Within r2SCAN+rVV10, monoclinic InSe (T = 300 K) is found to have a phonon frequency below which 50% of the heat is carried of 38 cm^-1 and a phonon frequency below which 90% of the heat is carried of 83 cm^-1.
Within r2SCAN+rVV10, MnAl₂Te₄ (manganese aluminum telluride) in I4̄2m, tetragonal is found to have a linear thermal expansion coefficient αa at 300 K of 6.6 10⁻⁶/K, an αb (300 K) of 6.6 10⁻⁶/K and a linear thermal expansion coefficient along the c axis at 300 K of 9.1 10⁻⁶/K.
Within r2SCAN+rVV10, 2H-WTe₂ is found to have a frequency-pressure slope of the highest phonon mode of 2.1 cm-1/GPa, a −d ln ω_max/d ln V of 0.28, a min. Grüneisen γ (modes ≥ 50 cm-1) of 0.17 and an incompressibility of 34 GPa.
Within PBEsol on HSE06 bands, electrons in Ga4AsP3 in P-43m is found to have a phonon cutoff energy of 47 meV.
Holes in the valence band of RbDyS₂ (rubidium dysprosium sulfide) in R3̄m, rhombohedral was studied in hybrid DFT (HSE06), where its maximum S²σ/τ at 300 K equals 12 ×10¹⁰ W/(m K² s), its maximum S²σ/τ at 600 K equals 25 ×10¹⁰ W/(m K² s) and its maximum S²σ/τ at 900 K equals 43 ×10¹⁰ W/(m K² s).
Electron transport in CdIn₂GeAs₄ in I4̄2m, tetragonal was studied in r2SCAN+SOC (remark: The undoped crystal's own electrons and holes change the coefficient by 10 μV/K or more up to 10¹⁸ per cm³ at 600 K and up to 10¹⁸ at 900 K, and the second set's often at heavier doping and lower temperature too. Those values hang on the gap, and on giving electrons and holes the same relaxation time. r2SCAN usually makes a gap too narrow. HSE06 gives these bands a gap of 0.44 eV), where its absolute Seebeck coefficient S(T = 600 K) at doping level N = 1e+18 cm⁻³ equals -111 uV/K and its absolute Seebeck coefficient S(T = 600 K) at doping level N = 1e+19 cm⁻³ equals -65 uV/K.
Within r2SCAN+SOC, holes in the valence band of La₂AlN₃ (lanthanum aluminum nitride) in C2/c, monoclinic is found to have a maximum S²σ/τ at 300 K of 13 ×10¹⁰ W/(m K² s), a maximum S²σ/τ at 600 K of 23 ×10¹⁰ W/(m K² s) and a maximum S²σ/τ at 900 K of 29 ×10¹⁰ W/(m K² s).
Within r2SCAN+SOC, Ag₂In₂SiS₆ in Cc, monoclinic is found to have a S_undoped(900 K) with DOS scattering of -802 uV/K.